Calculated properties

| compound | case | functional | remark | quadrupole coupling C_Q of ¹⁷O [MHz] |
|---|---|---|---|---|
| underdense amorphous InGaZnO4 of density 4.75 g/cm³ | O atom (bonded to 2 Ga and 1 Zn at 1.83 to 1.92 Å), defect-free, quenched sample 5 | HSE06 on r2SCAN geometries | such values missed their lab check; a learned potential made the glass | 5.64 |